Q: What does r2SCAN on HSE06 geometries give for Co_Ga in wurtzite GaN (charge -1, spin 3/2, about C3v symmetry, nucleus: Co with 4 N at 2.02 to 2.03 Å, part of the defect and with the most spin) (remark: transition-metal guests' couplings missed their lab check; the orbital term is left out, and may be large; in a test radical the isotropic part was over 25% off the all-electron value)?
A: The ⁵⁹Co isotropic hyperfine parameter a is -96.9 MHz and the b(⁵⁹Co) (defined by A∥ = a + 2b) is -2.40 MHz.

Q: What does r2SCAN on HSE06 geometries give for Co_Hf in monoclinic HfO₂ (charge +2, spin 3/2, about C1 symmetry, nucleus: Co with 6 O at 1.84 to 1.97 Å, part of the defect and with the most spin) (remark: transition-metal guests' couplings missed their lab check; a lower, rearranged state exists; the ground state is unsure; the orbital term is left out, and may be large; in a test radical the isotropic part was over 25% off the all-electron value)?
A: The ⁵⁹Co isotropic hyperfine parameter a is -51.6 MHz and the b(⁵⁹Co) (defined by A∥ = a + 2b) is -46.8 MHz.

Q: What does r2SCAN on HSE06 geometries give for Co_Si in 4H-SiC (4H polytype, charge -1, spin 2, on the hexagonal site of Si, about Cs symmetry, nucleus: Co with 4 C at 1.98 to 2.00 Å, part of the defect and with the most spin) (remark: transition-metal guests' couplings missed their lab check; the ground state is unsure; the orbital term is left out, and may be large; in a test radical the isotropic part was over 25% off the all-electron value)?
A: The ⁵⁹Co isotropic hyperfine parameter a is -63.3 MHz and the b(⁵⁹Co) (defined by A∥ = a + 2b) is 36.4 MHz.